Computed values

According to r2SCAN meta-GGA, a Zn atom (bonded to 5 O at 1.99 to 2.47 Å) in amorphous Ga-Zn oxide (Ga:Zn = 1:1) (defect-free, quenched sample 7) (remark: such values missed their lab check; a learned potential made the glass) has a quadrupole coupling C_Q of ⁶⁷Zn of -20.6 MHz and a field-gradient asymmetry η of 0.79. At the r2SCAN with HSE06 band edges level, Al-site Sr in ordered Ga0.875Al0.125As (space group F-43m) (chemically ordered alloy, elemental reservoirs (Δμ_i = 0 for all species)) (remark: not converged with the cell's size; not checked against measurements) shows a formation energy with Fermi level in mid gap of 1.52 eV and a most stable charge with Fermi level in mid gap of -1 e. At the r2SCAN on HSE06 geometries level, Si-site Mg paired with Si-site Mg in 4H-SiC (4H polytype, charge 0, spin 2, on the hexagonal site of Si and the quasi-cubic site of Si, about C1 symmetry, nucleus: C with 2 Si at 1.81 to 1.82 Å and 2 Mg at 2.06 to 2.09 Å, with the most spin) (remark: a state with opposed spins is lower; the ground state is unsure; in a test radical the isotropic part was over 25% off the all-electron value) shows an isotropic ¹³C hyperfine coupling a of 24.1 MHz and an axial ¹³C hyperfine coupling b (A∥ = a + 2b) of 12.2 MHz. At the r2SCAN on HSE06 geometries level, Al-site Li in AlN (charge -1, spin 1/2, about C3v symmetry, nucleus: Al with 4 N at 1.87 to 1.91 Å, 1.89 Å from the atom with the most spin, mean of 3 alike) shows a quadrupole coupling eQVzz/h of ²⁷Al of 5.30 MHz and a net spin on the atom (in its Voronoi cell) of -0.004 electrons. According to optB88-vdW//rev-vdW-DF2, adsorbed SiH3N(CH3)2 on the Si-terminated tetragonal-phase MoSi2(112) slab with a preadsorbed CO coverage of 8.1 nm⁻² (1.24 nm² surface supercell) (remark: the same calculation in rev-vdW-DF2 missed its lab check on clean surfaces; the surface itself rearranges; the layer rearranges into a lower form than its reference; the layer has a lower arrangement that the search missed; may include a further rebuilding of the surface; it binds differently on the clean surface) has a change in adsorption energy from the clean surface (positive if weaker) of 0.75 eV. At the HISS level, an As dangling-bond defect (Ga2In back-bonded) in the near-interface region of the Al2O3/In0.5Ga0.5As(110) stack (1.1 Å into the In0.5Ga0.5As from interface 2, the lower (110) face of In0.5Ga0.5As against Al2O3, total charge 0, reaction: As-H + H2O → As-OH + H2) (remark: one path at one site in one model; an end point may not be fully relaxed; the path dips below its start; not checked against measurements) shows a reaction energy (final less initial state) of 0.86 eV. According to r2SCAN+rVV10, an F atom (in F4W; bonded to W; one of 2 alike) of the adsorbed product of the step WF5* → WF4* + F* (earlier: WF6 dissociates at its bond to F) on bare m-ZrO2(-111) surface (0.75 nm⁻² coverage) (remark: the product may have lower forms) has a bond length F-W of 1.84 Å and a height above the adsorbate-free surface's top heavy atom of 3.3 Å. According to PBEsol ΔSCF on r2SCAN+rVV10 geometries, an F atom (in CF; bonded to C) of reacted CF2 (split into CF (on Hf and O) and F (on Hf)) on bare monoclinic HfO2(-111) (coverage 0.76 per nm²) (remark: not checked against measurements; other products may be lower) has a core-level F 1s binding-energy shift (relative to F bonded to C in gaseous CF2) of -3.32 eV.